When Y2ZnGa2 intermetallic (space group P4/mbm) is calculated with DFT (r2SCAN), the yttrium 4d occupation number per atom is 2.2, the DOS-weighted average of E − EF over occupied Y 4d states is -1.72 eV, the zinc 3d occupation number per atom is 9.9, the DOS-weighted average of E − EF over occupied Zn 3d states is -7.13 eV, the gallium 4s occupation number per atom is 1.2 and the DOS-weighted average of E − EF over occupied Ga 4s states is -6.37 eV. When In(SH)Se (space group Cmc21) is calculated with r2SCAN+rVV10, the indium 5s occupation number per atom is 1.0, the mean energy of the filled indium 5s states measured from the valence band edge is -5.81 eV, the indium 5p occupation number per atom is 1.6, the hydrogen 1s occupation number per atom is 0.5, the mean energy of the filled hydrogen 1s states measured from the valence band edge is -5.50 eV and the selenium 4p occupation number per atom is 4.6.